First-principles data

Crystal & Symmetry & Functional & Result \\
\hline
tetragonal KIr2Sb2 & I4/mmm & r2SCAN+rVV10 & D_calc 8.97 g/cc; cohesion energy 4.66 eV per atom; density of states at the Fermi level 0.33 per eV per atom \\
tetragonal RbBa4O4 & P4/nmm & r²SCAN & equilibrium crystal shape (ECS) elongation 1; relative area of the most exposed facet family in the Wulff construction 94 % \\
monoclinic Cs2Na3WAs3Se(010) surface & P2_1/c & r²SCAN & E_surf 0.21 J/m^2 \\
monoclinic ScOI (scandium oxyiodide) & P2_1/c & HSE & calculated direct band gap 3.25 eV; calculated band gap with SOC 3.07 eV; D_calc 4.19 g/cc; energy above the lowest-energy combination of other phases -11 meV atom⁻¹ \\